Calculated properties

| Formula | Symmetry | System | Theory | Result |
|---|---|---|---|---|
| ZrSn2S4Se2 | #156 | - | HSE06+D3(BJ) | atomic volume 22.4 Å3/atom |
| TaPt | #123 | - | GGA-PBEsol | elastic-constant Debye temperature T_D 340.5 K |
| CdSbO2Cl | #11 | - | r2SCAN+D4 | E_f -1.46 eV/atom |
| TaMo5 | #10 | +2% uniaxial strain along [100], other dimensions held | CHGNet 0.3.0 (machine-learned potential) | lowest optical-branch frequency at the BZ center (negative for an imaginary mode) 49.00 cm^-1 |
| Sc2InSb | #166 | - | r²SCAN | lowest optical-branch frequency at the BZ center (negative for an imaginary mode) 93.94 cm^-1 |
| Sr2CuPdAl6 | #38 | - | AM05 | density of states N(E) averaged over approximately E_F ± 0.4 eV 0.417 states/eV per atom; formation energy referenced to the I4mm phases of SrPdAl3 and SrCuAl3 -1.134 meV atom⁻¹ |
| LiScNiSi | #216 | +1.2% biaxial strain in the (001) plane | Hartree-Fock | lowest optical-branch frequency at the BZ center (negative for an imaginary mode) 170.4 cm^-1 |
| Fr2CdH4 | I4/mmm | +1.8% shear strain between [001] and [110] | HISS | calculated smallest valence-to-conduction band gap at the same k-point 2.919 eV; E_strained − E_unstrained 0.136 meV atom⁻¹; shear stress component 0.114 GPa |